1. amorphous-phase InGaZnO4, O atom (bonded to 2 In and 1 Ga; 3.14 Å from the defect) at an O vacancy holding one H (charge +1; as H on metal; the missing O was bonded to 1 In, 1 Ga and 1 Zn; nearest metals Zn at 2.0 Å, Ga at 2.0 Å, In at 2.5 Å, Ga at 2.7 Å and Ga at 3.1 Å): r2SCAN (remark: not checked against measurements; a learned potential made the glass; without the cell's charged background, about 0.2 eV higher per unit of positive charge; with the core hole its sign may differ) O 1s binding energy shift without final-state effects, relative to the O average in the defect-free film 0.09 eV, defect-induced initial-state shift in the O 1s binding energy of the same atom 0.16 eV